DFT results

LDA (VWN) gives PdPtSi2 (Pmc2_1) a theoretical bandgap of 0.00 eV. PBE gives GeHfO4 (Cmmm) a bulk modulus B0 of 208 GPa. Measurements on GeHfO4 (I41/a) find a bulk modulus of 242 GPa. PBE gives Al3Ta3C5 (P6_3/mmc) (using the Zr3Al3C5 cell parameters) an average nearest-neighbor distance of 2.141 Å and an avg. NN distance at the Ta site (6 neighbors) of 2.361 Å. r2SCAN+rVV10 predicts that TiFeCu2Se4 (I-42m) (remark: doubtful: it includes the strain energy of another functional's geometry) has a ΔEf of -0.56 eV per atom. PBE predicts that PbSn2Si5 (Cmm2) has a ρ of 4.629 g/cm³, an average nearest-neighbor distance of 2.508 Å, a lattice parameter a of 8.304 Å, a length of lattice vector b of 8.443 Å, a c of 5.986 Å and an avg. NN distance at the Pb site (4 neighbors) of 2.724 Å. PET-OMat-S (machine-learned potential) predicts that Be2Mg2TeSe3 (R3m) has a cell volume per atom of 23.5 Å3/atom. revTPSS gives CrLi2O2 (P-3m1) a net magnetization of 0.40 Bohr magnetons per atom. PBEsol predicts that ZnCd2MgSe4 (R3m) has a ΔEf of -0.73 eV per atom. optB86b-vdW predicts that La7Pd3 (P63mc) (remark: doubtful: it includes the strain energy of another functional's geometry) has a ΔEf of -0.50 eV per atom. PBEsol gives Na2SnCSiO7 (P21/m) a ΔEf of -2.05 eV per atom. LAK gives MgO (P4_2/mnm) (-2% uniaxial deformation along [001]) a hole effective mass (harmonic mean over directions) of 2.173 m_e, a ΔE vs. the undeformed cell of 2.475 meV atom⁻¹ and a uniaxial tensile stress (negative in compression) of -3.093 GPa. HSE06@PBE predicts that a sheet of Sb2Te3 (+1.6% uniaxial strain along a shortest lattice vector, other dimensions held) has a theoretical bandgap of 0.95 eV. rSCAN predicts that IrNi3Si4 (Pm) has a density of electronic states g(E) within roughly 0.2 eV on either side of the Fermi level of 0.253 states/eV per atom. r2SCAN predicts that MoWO6 (P4/mmm) has a softest optical mode frequency at q = 0 (negative if unstable) of -425.5 1/cm. PBE gives tetragonal Ruddlesden-Popper Hf2Sr3O7 (-2.4% uniaxial deformation along [110]) a lattice parameter a of 4.101 Å, a c of 21.12 Å, a ρ of 6.846 g/cm³, an average nearest-neighbor distance of 2.190 Å, a smallest first-neighbour distance of hafnium of 2.051 Å and a maximum first-shell bond length around hafnium of 2.099 Å. r2SCAN gives Ga3InAs2Sb2 (Amm2) ((010) biaxial strain, ε = +3%) a maximum first-shell bond length around antimony of 2.790 Å and an out-of-plane strain ε⊥ for the (010) orientation of -1.612 %.